Computed values

With r²SCAN, we obtain for ferroelectric LiTaO3 (01-15) [R3c, no. 161] an E_surf of 1.37 J m-2.
With r²SCAN, we obtain for Mg2V2O7 (110) [C2/m, no. 12] an E_surf of 0.68 J m-2.